First-principles data

r2SCAN meta-GGA run on Ni3Si2 (#62) finished: plasma frequency ω_p = 4.06 eV, root mean square (RMS) electron velocity on the Fermi surface = 3.75 ×10⁵ m/s, resistivity–mean free path product (ρλ) = 12.4 ×10⁻¹⁶ Ω m², smallest intraband plasma frequency = 3.11 eV, Drude plasma energy (maximum over directions) = 5.04 eV, best-axis ρλ = 8.94 ×10⁻¹⁶ Ω m²
r2SCAN meta-GGA run on La3Pd8Cu (#160) finished: plasma frequency ω_p = 1.97 eV, root mean square (RMS) electron velocity on the Fermi surface = 2.77 ×10⁵ m/s, resistivity–mean free path product (ρλ) = 39.1 ×10⁻¹⁶ Ω m², smallest intraband plasma frequency = 1.67 eV, Drude plasma energy (maximum over directions) = 2.10 eV, best-axis ρλ = 34.9 ×10⁻¹⁶ Ω m²
r2SCAN meta-GGA run on NiCu3 (Cmmm) finished: plasma frequency ω_p = 5.93 eV, root mean square (RMS) electron velocity on the Fermi surface = 5.70 ×10⁵ m/s, resistivity–mean free path product (ρλ) = 8.31 ×10⁻¹⁶ Ω m², smallest intraband plasma frequency = 5.74 eV, Drude plasma energy (maximum over directions) = 6.06 eV, best-axis ρλ = 7.61 ×10⁻¹⁶ Ω m²
r2SCAN meta-GGA run on PrOs4P12 (Im-3) finished: plasma frequency ω_p = 1.69 eV, root mean square (RMS) electron velocity on the Fermi surface = 2.40 ×10⁵ m/s, resistivity–mean free path product (ρλ) = 45.4 ×10⁻¹⁶ Ω m²
r2SCAN meta-GGA run on Zr2SnSb3 (#115) finished: plasma frequency ω_p = 3.34 eV, root mean square (RMS) electron velocity on the Fermi surface = 5.64 ×10⁵ m/s, resistivity–mean free path product (ρλ) = 27.0 ×10⁻¹⁶ Ω m², smallest intraband plasma frequency = 1.79 eV, Drude plasma energy (maximum over directions) = 3.90 eV, best-axis ρλ = 20.6 ×10⁻¹⁶ Ω m²
r2SCAN meta-GGA run on MgRhAuZn (#216) finished: plasma frequency ω_p = 6.42 eV, root mean square (RMS) electron velocity on the Fermi surface = 6.45 ×10⁵ m/s, resistivity–mean free path product (ρλ) = 8.91 ×10⁻¹⁶ Ω m²
r2SCAN meta-GGA run on Ir6Zn5Ge (#65) finished: plasma frequency ω_p = 6.76 eV, root mean square (RMS) electron velocity on the Fermi surface = 9.11 ×10⁵ m/s, resistivity–mean free path product (ρλ) = 10.0 ×10⁻¹⁶ Ω m², smallest intraband plasma frequency = 6.56 eV, Drude plasma energy (maximum over directions) = 6.91 eV, best-axis ρλ = 9.64 ×10⁻¹⁶ Ω m²
r2SCAN meta-GGA run on MgNi6In8 (R-3) finished: plasma frequency ω_p = 4.58 eV, root mean square (RMS) electron velocity on the Fermi surface = 6.52 ×10⁵ m/s, resistivity–mean free path product (ρλ) = 16.4 ×10⁻¹⁶ Ω m², smallest intraband plasma frequency = 4.11 eV, Drude plasma energy (maximum over directions) = 4.80 eV, best-axis ρλ = 15.5 ×10⁻¹⁶ Ω m²
r2SCAN meta-GGA run on La2Cu7Ga3 (#10) finished: plasma frequency ω_p = 4.58 eV, root mean square (RMS) electron velocity on the Fermi surface = 5.58 ×10⁵ m/s, resistivity–mean free path product (ρλ) = 13.8 ×10⁻¹⁶ Ω m², smallest intraband plasma frequency = 4.12 eV, Drude plasma energy (maximum over directions) = 4.80 eV, best-axis ρλ = 12.7 ×10⁻¹⁶ Ω m²
r2SCAN+U run on Ag2NiO3 (#164) finished: plasma frequency ω_p = 3.88 eV, root mean square (RMS) electron velocity on the Fermi surface = 4.17 ×10⁵ m/s, resistivity–mean free path product (ρλ) = 14.2 ×10⁻¹⁶ Ω m², smallest intraband plasma frequency = 3.78 eV, Drude plasma energy (maximum over directions) = 4.06 eV, best-axis ρλ = 13.6 ×10⁻¹⁶ Ω m²
r2SCAN meta-GGA run on ScIrB4 (#55) finished: plasma frequency ω_p = 3.38 eV, root mean square (RMS) electron velocity on the Fermi surface = 4.31 ×10⁵ m/s, resistivity–mean free path product (ρλ) = 20.0 ×10⁻¹⁶ Ω m², smallest intraband plasma frequency = 2.89 eV, Drude plasma energy (maximum over directions) = 3.62 eV, best-axis ρλ = 18.0 ×10⁻¹⁶ Ω m²
r2SCAN meta-GGA run on Ti2V2C3 (C2/m) finished: plasma frequency ω_p = 3.11 eV, root mean square (RMS) electron velocity on the Fermi surface = 3.31 ×10⁵ m/s, resistivity–mean free path product (ρλ) = 17.9 ×10⁻¹⁶ Ω m², smallest intraband plasma frequency = 2.64 eV, Drude plasma energy (maximum over directions) = 3.66 eV, best-axis ρλ = 13.1 ×10⁻¹⁶ Ω m²
r2SCAN meta-GGA run on ZrNbFe2 (Fm-3m) finished: plasma frequency ω_p = 3.91 eV, root mean square (RMS) electron velocity on the Fermi surface = 3.50 ×10⁵ m/s, resistivity–mean free path product (ρλ) = 11.9 ×10⁻¹⁶ Ω m²
r2SCAN meta-GGA run on V2Co2Au (#127) finished: plasma frequency ω_p = 2.81 eV, root mean square (RMS) electron velocity on the Fermi surface = 2.21 ×10⁵ m/s, resistivity–mean free path product (ρλ) = 14.9 ×10⁻¹⁶ Ω m², smallest intraband plasma frequency = 2.30 eV, Drude plasma energy (maximum over directions) = 3.62 eV, best-axis ρλ = 9.51 ×10⁻¹⁶ Ω m²
r2SCAN meta-GGA run on Y2Ni2Si3 (#63) finished: plasma frequency ω_p = 2.27 eV, root mean square (RMS) electron velocity on the Fermi surface = 2.64 ×10⁵ m/s, resistivity–mean free path product (ρλ) = 30.0 ×10⁻¹⁶ Ω m², smallest intraband plasma frequency = 1.82 eV, Drude plasma energy (maximum over directions) = 2.77 eV, best-axis ρλ = 22.2 ×10⁻¹⁶ Ω m²
r2SCAN+rVV10 run on TlCe4S8 (C2/m) finished: plasma frequency ω_p = 0.12 eV, root mean square (RMS) electron velocity on the Fermi surface = 0.12 ×10⁵ m/s, resistivity–mean free path product (ρλ) = 411 ×10⁻¹⁶ Ω m², smallest intraband plasma frequency = 0.04 eV, Drude plasma energy (maximum over directions) = 0.16 eV, best-axis ρλ = 258 ×10⁻¹⁶ Ω m²
r2SCAN meta-GGA run on BaPtPb3 (#107) finished: plasma frequency ω_p = 4.10 eV, root mean square (RMS) electron velocity on the Fermi surface = 7.25 ×10⁵ m/s, resistivity–mean free path product (ρλ) = 22.2 ×10⁻¹⁶ Ω m², smallest intraband plasma frequency = 3.34 eV, Drude plasma energy (maximum over directions) = 4.43 eV, best-axis ρλ = 19.7 ×10⁻¹⁶ Ω m²
r2SCAN meta-GGA run on TmWC2 (#62) finished: plasma frequency ω_p = 3.36 eV, root mean square (RMS) electron velocity on the Fermi surface = 4.47 ×10⁵ m/s, resistivity–mean free path product (ρλ) = 20.9 ×10⁻¹⁶ Ω m², smallest intraband plasma frequency = 2.56 eV, Drude plasma energy (maximum over directions) = 3.95 eV, best-axis ρλ = 16.4 ×10⁻¹⁶ Ω m²
r2SCAN meta-GGA run on Nb10Ge6N (P-31m) finished: plasma frequency ω_p = 3.09 eV, root mean square (RMS) electron velocity on the Fermi surface = 3.15 ×10⁵ m/s, resistivity–mean free path product (ρλ) = 17.3 ×10⁻¹⁶ Ω m², smallest intraband plasma frequency = 2.91 eV, Drude plasma energy (maximum over directions) = 3.43 eV, best-axis ρλ = 14.6 ×10⁻¹⁶ Ω m²
r2SCAN meta-GGA run on Mg11Ni4Sn9 (#65) finished: plasma frequency ω_p = 5.18 eV, root mean square (RMS) electron velocity on the Fermi surface = 7.45 ×10⁵ m/s, resistivity–mean free path product (ρλ) = 14.8 ×10⁻¹⁶ Ω m², smallest intraband plasma frequency = 4.26 eV, Drude plasma energy (maximum over directions) = 6.56 eV, best-axis ρλ = 10.0 ×10⁻¹⁶ Ω m²
r2SCAN meta-GGA run on Ca4InSnN2 (#38) finished: plasma frequency ω_p = 3.21 eV, root mean square (RMS) electron velocity on the Fermi surface = 6.43 ×10⁵ m/s, resistivity–mean free path product (ρλ) = 34.8 ×10⁻¹⁶ Ω m², smallest intraband plasma frequency = 0.29 eV, Drude plasma energy (maximum over directions) = 5.13 eV, best-axis ρλ = 14.9 ×10⁻¹⁶ Ω m²
r2SCAN meta-GGA run on Ba4InSn (C2/c) finished: plasma frequency ω_p = 1.54 eV, root mean square (RMS) electron velocity on the Fermi surface = 3.67 ×10⁵ m/s, resistivity–mean free path product (ρλ) = 82.9 ×10⁻¹⁶ Ω m², smallest intraband plasma frequency = 0.91 eV, Drude plasma energy (maximum over directions) = 2.23 eV, best-axis ρλ = 44.1 ×10⁻¹⁶ Ω m²
r2SCAN meta-GGA run on Mn6Co5Ga (#65) finished: plasma frequency ω_p = 3.27 eV, root mean square (RMS) electron velocity on the Fermi surface = 3.70 ×10⁵ m/s, resistivity–mean free path product (ρλ) = 19.6 ×10⁻¹⁶ Ω m², smallest intraband plasma frequency = 3.04 eV, Drude plasma energy (maximum over directions) = 3.46 eV, best-axis ρλ = 16.8 ×10⁻¹⁶ Ω m²
r2SCAN meta-GGA run on Ba2Pd4ZnSb3 (#115) finished: plasma frequency ω_p = 3.89 eV, root mean square (RMS) electron velocity on the Fermi surface = 5.23 ×10⁵ m/s, resistivity–mean free path product (ρλ) = 18.7 ×10⁻¹⁶ Ω m², smallest intraband plasma frequency = 2.75 eV, Drude plasma energy (maximum over directions) = 4.35 eV, best-axis ρλ = 14.9 ×10⁻¹⁶ Ω m²
r2SCAN meta-GGA run on Y8Pd2Pt (#12) finished: plasma frequency ω_p = 2.25 eV, root mean square (RMS) electron velocity on the Fermi surface = 2.42 ×10⁵ m/s, resistivity–mean free path product (ρλ) = 24.7 ×10⁻¹⁶ Ω m², smallest intraband plasma frequency = 1.82 eV, Drude plasma energy (maximum over directions) = 2.58 eV, best-axis ρλ = 19.0 ×10⁻¹⁶ Ω m²
r2SCAN meta-GGA run on Ca3AuAl3Si2 (#189) finished: plasma frequency ω_p = 1.37 eV, root mean square (RMS) electron velocity on the Fermi surface = 3.26 ×10⁵ m/s, resistivity–mean free path product (ρλ) = 95.9 ×10⁻¹⁶ Ω m², smallest intraband plasma frequency = 1.26 eV, Drude plasma energy (maximum over directions) = 1.42 eV, best-axis ρλ = 89.6 ×10⁻¹⁶ Ω m²
r2SCAN meta-GGA run on Rh4Sn3As (Pm) finished: plasma frequency ω_p = 3.97 eV, root mean square (RMS) electron velocity on the Fermi surface = 4.67 ×10⁵ m/s, resistivity–mean free path product (ρλ) = 16.3 ×10⁻¹⁶ Ω m², smallest intraband plasma frequency = 2.29 eV, Drude plasma energy (maximum over directions) = 5.33 eV, best-axis ρλ = 10.2 ×10⁻¹⁶ Ω m²
r2SCAN meta-GGA run on Ti8AlSn2 (#12) finished: plasma frequency ω_p = 1.43 eV, root mean square (RMS) electron velocity on the Fermi surface = 1.39 ×10⁵ m/s, resistivity–mean free path product (ρλ) = 36.3 ×10⁻¹⁶ Ω m², smallest intraband plasma frequency = 1.06 eV, Drude plasma energy (maximum over directions) = 1.78 eV, best-axis ρλ = 24.5 ×10⁻¹⁶ Ω m²
r2SCAN meta-GGA run on LaY2Au2Zn2Si4 (#71) finished: plasma frequency ω_p = 3.83 eV, root mean square (RMS) electron velocity on the Fermi surface = 5.99 ×10⁵ m/s, resistivity–mean free path product (ρλ) = 20.8 ×10⁻¹⁶ Ω m², smallest intraband plasma frequency = 3.69 eV, Drude plasma energy (maximum over directions) = 4.02 eV, best-axis ρλ = 18.8 ×10⁻¹⁶ Ω m²
r2SCAN meta-GGA run on Mn3Fe4 (#139) finished: plasma frequency ω_p = 3.27 eV, root mean square (RMS) electron velocity on the Fermi surface = 2.64 ×10⁵ m/s, resistivity–mean free path product (ρλ) = 13.5 ×10⁻¹⁶ Ω m², smallest intraband plasma frequency = 1.49 eV, Drude plasma energy (maximum over directions) = 3.87 eV, best-axis ρλ = 9.85 ×10⁻¹⁶ Ω m²
r2SCAN meta-GGA run on Ba3Bi2ZnO9 (#164) finished: plasma frequency ω_p = 1.06 eV, root mean square (RMS) electron velocity on the Fermi surface = 2.44 ×10⁵ m/s, resistivity–mean free path product (ρλ) = 162 ×10⁻¹⁶ Ω m², smallest intraband plasma frequency = 1.01 eV, Drude plasma energy (maximum over directions) = 1.08 eV, best-axis ρλ = 147 ×10⁻¹⁶ Ω m²
r2SCAN meta-GGA run on Cu5ZnP (#123) finished: plasma frequency ω_p = 6.57 eV, root mean square (RMS) electron velocity on the Fermi surface = 8.03 ×10⁵ m/s, resistivity–mean free path product (ρλ) = 9.45 ×10⁻¹⁶ Ω m², smallest intraband plasma frequency = 6.50 eV, Drude plasma energy (maximum over directions) = 6.72 eV, best-axis ρλ = 9.42 ×10⁻¹⁶ Ω m²